compound & symmetry & case & functional & remark & log10 of the vacancy concentration per host atom required to trap 50% of the C at 100 °C & log10 of the vacancy concentration per host atom required to trap 50% of the C at 400 °C & log10 of the vacancy concentration per host atom required to trap 50% of the C at 800 °C \\
\hline
Mo3Al & Pm-3n & C trapped at a vacancy of Al & PBEsol on rescaled r2SCAN geometries & not checked against measurements & -29.1 & -16.6 & -10.9 \\